[GLLB-SC] InGa4YN6 in P3m1, No. 156, -1% biaxial strain in the (0001) plane: theoretical lowest direct bandgap = 1.686 eV
[DFT (PBEsol)] SnSiO4 in Fmmm: atomic volume = 23 Å3/atom
[PBE0] ScAlB2N4 in Pm, No. 6: theoretical lowest direct bandgap = 4.111 eV
[DFT (PBEsol)] AgScO2 in P3m1, No. 156 (remark: doubtful): harmonic mean of the directional hole effective masses = 2.688 m₀
[PBE+D3(BJ)] AgCd2CCl in Imma, Cm order: theoretical E_g = 1.2 eV
[r2SCAN meta-GGA] Ag2CuSn in P21/m, No. 11, -0.75% biaxial strain in the (010) plane: largest Sn–ligand distance in the first coordination shell = 3.280 Å, strain perpendicular to the (010) plane = 0.837 %
[HSE06@PBE] sulfur (S) in P3121, No. 152, +0.8% biaxial strain in the (11-20) plane: theoretical E_g = 2.7 eV; vs experimental value: unstrained S (Fddd): band gap = 2.5 eV
[DFT (PBE)] TiMoN2 in Pmm2, No. 25, -1% biaxial strain in the (100) plane (remark: doubtful): electronic DOS in a window of about ±0.2 eV centered on the Fermi energy = 0.073 states/eV per atom